{"compound": "MoOCl4 adsorbed on α-cristobalite SiO2(101) with 2.4 × 10¹⁴ OSiMe3 and 2.4 × 10¹⁴ OH per cm²", "system": "not dissociated, surface concentration 0.61E14 cm-2", "method": "ωB97M-V//r²SCAN+rVV10", "remark": "not checked against measurements; one of several forms of this termination", "E_ads (negative for stable adsorption) [eV]": -0.61}
{"compound": "SiHMe3 adsorbed on Si(100)-(2×1), with one OH and one H on each dimer, and every OH on the same side of the row", "system": "not dissociated, surface concentration 0.85E14 cm-2", "method": "rev-vdW-DF2//r²SCAN+rVV10", "remark": "not checked against measurements", "E_ads (negative for stable adsorption) [eV]": -0.35}